According to harmonic transition-state theory on RPBE//rev-vdW-DF2, dissociation of adsorbed MoF6 into MoF5* and F* on Si-terminated Mo3Si(110) bearing 5.9 CH3 per nm² (1.35 nm² cell) (remark: the layer rearranges into a higher form than its reference, and a lower one may exist; any barrier to entering the layer is left out; DFT didn't follow the whole path; may be too fast, as any rise to the separated fragments isn't counted) has a log10 of the reactive sticking coefficient at 300 °C, neglecting site blocking by the layer of -15.4.
At the harmonic transition-state theory on rev-vdW-DF2 level, splitting of IrCl(CO)3* into IrCl(CO)2* and CO* on the (111) face of iridium with preadsorbed silicon at 7.8 × 10¹⁴ cm⁻² (1.03 nm² cell) (remark: this method missed its lab check on clean surfaces' barriers; the barrier may be far too high, as the path may not begin at the reactant's lowest pose; only an estimate, as no saddle converged; may be too fast, as any rise to the separated fragments isn't counted) shows a log₁₀ of the surface reaction probability per collision from the gas phase at 300 °C of 0.0.
According to harmonic transition-state theory on rev-vdW-DF2, the breakup of surface-bound HCOOH into adsorbed HCO and OH fragments on the (321) face of molybdenum already carrying 1.2 C6H6 per square nanometer (1.67 nm² cell) (remark: this method missed its lab check on clean surfaces' barriers; any barrier to entering the layer is left out) has a log10 of the reactive sticking coefficient at 300 °C, neglecting site blocking by the layer of 0.0.
According to harmonic transition-state theory on optB88-vdW//rev-vdW-DF2, the reaction Rh(EtCp)(chd)* → Rh(cyclo[C(CHCH3)CHCHCHCH])(chd)* + H* on Rh(211) precovered with 7.9 O per nm² (1.78 nm² cell, chd: 1,3-cyclohexadiene) (remark: the same calculation in rev-vdW-DF2 missed its lab check on clean surfaces' barriers; the layer rearranges into a higher form than its reference, and a lower one may exist; may be too fast, as any rise to the separated fragments isn't counted) has a log10 of the reactive sticking coefficient at 300 °C, neglecting site blocking by the layer of -0.6.